First-principles data

Pt7Ag (Fm-3m) / HSE06 / formation energy from the elements: 0.0 eV/atom
IrMnMoTa (P-43m) / r2SCAN (remark: doubtful) / formation energy from the elements: -0.3 eV/atom